According to PBEsol on HSE06 geometries, a substitutional Mo dopant in diamond cubic elemental silicon (Fd-3m) (charge -1, spin 1/2, about D2d symmetry, nucleus: Si with 4 Si at 2.35 to 2.36 Å, 3.87 Å from the atom with the most spin, mean of 4 alike) (remark: the isotropic part lacks core polarization) has a Fermi-contact hyperfine coupling a for silicon-29 of -41.9 MHz and a silicon-29 dipolar hyperfine coupling constant (A∥ − A_iso)/2 of -2.28 MHz.